Calculated properties

(In0.625La0.375)2O3 (Ia-3), randomly substituted solid solution by hybrid DFT (HSE06) → theoretical bandgap energy 3.26 eV
Al0.75B0.25N (P6_3mc), randomly substituted solid solution by hybrid DFT (HSE06) → theoretical bandgap energy 4.90 eV
HgSeTe (Te fraction 0.381) (P3_221), randomly substituted solid solution by hybrid DFT (HSE06) → theoretical bandgap energy 1.21 eV
CuAl0.875In0.125S2 (I-42d), randomly substituted solid solution by hybrid DFT (HSE06) → theoretical bandgap energy 2.72 eV